AgCuCo2F8 [Cmmm, no. 65] | r2SCAN+U | Ag 4d PDOS at E_F (states/eV/Ag atom) 1.04 | Cu 3d PDOS at E_F (states/eV/Cu atom) 1.44 | Co 3d PDOS at E_F (states/eV/Co atom) 0.080 | F 2p PDOS at E_F (states/eV/F atom) 0.15
Mg2ZrTa3N6 [C2/m, no. 12] | r²SCAN | Zr 4d PDOS at E_F (states/eV/Zr atom) 0.30 | Ta 5d PDOS at E_F (states/eV/Ta atom) 0.69 | N 2p PDOS at E_F (states/eV/N atom) 0.11
BaGaAl [Cm] | r²SCAN | Ba 5d PDOS at E_F (states/eV/Ba atom) 0.54 | Ga 4s PDOS at E_F (states/eV/Ga atom) 0.023 | Ga 4p PDOS at E_F (states/eV/Ga atom) 0.37 | Al 3p PDOS at E_F (states/eV/Al atom) 0.38
Fe2TiGe [P4/mmm, no. 123] | r²SCAN | Fe 3d PDOS at E_F (states/eV/Fe atom) 0.43 | Ti 3d PDOS at E_F (states/eV/Ti atom) 0.63 | Ge 4s PDOS at E_F (states/eV/Ge atom) 0.013 | Ge 4p PDOS at E_F (states/eV/Ge atom) 0.20
MgHf2Nb [P4/mmm, no. 123] | r²SCAN | Hf 5d PDOS at E_F (states/eV/Hf atom) 1.07 | Nb 4d PDOS at E_F (states/eV/Nb atom) 1.28
ZrTiN [Pmmn, no. 59] | r²SCAN | Zr 4d PDOS at E_F (states/eV/Zr atom) 0.96 | Ti 3d PDOS at E_F (states/eV/Ti atom) 0.68 | N 2p PDOS at E_F (states/eV/N atom) 0.076
Zr8N7 [C2/m, no. 12] | r²SCAN | Zr 4d PDOS at E_F (states/eV/Zr atom) 0.46 | N 2p PDOS at E_F (states/eV/N atom) 0.089
Ca2Zn4Ga3Sn [P-4m2] | r²SCAN | Ca 3d PDOS at E_F (states/eV/Ca atom) 0.27 | Zn 3d PDOS at E_F (states/eV/Zn atom) 0.012 | Ga 4s PDOS at E_F (states/eV/Ga atom) 0.042 | Ga 4p PDOS at E_F (states/eV/Ga atom) 0.49 | Sn 5s PDOS at E_F (states/eV/Sn atom) 0.042 | Sn 5p PDOS at E_F (states/eV/Sn atom) 0.27
CuAg2Au [P4/nmm, no. 129] | r²SCAN | Cu 3d PDOS at E_F (states/eV/Cu atom) 0.096 | Ag 4d PDOS at E_F (states/eV/Ag atom) 0.044 | Au 5d PDOS at E_F (states/eV/Au atom) 0.071
NiIr3Ga3 [Cmmm, no. 65] | r²SCAN | Ni 3d PDOS at E_F (states/eV/Ni atom) 1.21 | Ir 5d PDOS at E_F (states/eV/Ir atom) 0.46 | Ga 4s PDOS at E_F (states/eV/Ga atom) 0.020 | Ga 4p PDOS at E_F (states/eV/Ga atom) 0.15
Zr3Cu4Zn4 [C2/m, no. 12] | r²SCAN | Zr 4d PDOS at E_F (states/eV/Zr atom) 1.49 | Cu 3d PDOS at E_F (states/eV/Cu atom) 0.14 | Zn 3d PDOS at E_F (states/eV/Zn atom) 0.020
NiAgAs2 [P-3m1, no. 164] | r²SCAN | Ni 3d PDOS at E_F (states/eV/Ni atom) 0.34 | Ag 4d PDOS at E_F (states/eV/Ag atom) 0.067 | As 4s PDOS at E_F (states/eV/As atom) 0.045 | As 4p PDOS at E_F (states/eV/As atom) 0.34
BaSr2BiN [P4/mmm, no. 123] | r2SCAN+rVV10 | Ba 5d PDOS at E_F (states/eV/Ba atom) 0.011 | Sr 4d PDOS at E_F (states/eV/Sr atom) 0.007 | Bi 6s PDOS at E_F (states/eV/Bi atom) 0.001 | Bi 6p PDOS at E_F (states/eV/Bi atom) 0.001 | N 2p PDOS at E_F (states/eV/N atom) 0.044
Zr4InGe7 [I-4m2, no. 119] | r²SCAN | Zr 4d PDOS at E_F (states/eV/Zr atom) 0.41 | In 5s PDOS at E_F (states/eV/In atom) 0.009 | In 5p PDOS at E_F (states/eV/In atom) 0.12 | Ge 4s PDOS at E_F (states/eV/Ge atom) 0.020 | Ge 4p PDOS at E_F (states/eV/Ge atom) 0.11
La3ZnIn2 [P-3m1, no. 164] | r²SCAN | La 5d PDOS at E_F (states/eV/La atom) 1.24 | La 4f PDOS at E_F (states/eV/La atom) 0.099 | Zn 3d PDOS at E_F (states/eV/Zn atom) 0.011 | In 5s PDOS at E_F (states/eV/In atom) 0.041 | In 5p PDOS at E_F (states/eV/In atom) 0.37
Nb5Ga2Ge [I4/mcm, no. 140] | r²SCAN | Nb 4d PDOS at E_F (states/eV/Nb atom) 0.57 | Ga 4s PDOS at E_F (states/eV/Ga atom) 0.021 | Ga 4p PDOS at E_F (states/eV/Ga atom) 0.14 | Ge 4s PDOS at E_F (states/eV/Ge atom) 0.012 | Ge 4p PDOS at E_F (states/eV/Ge atom) 0.081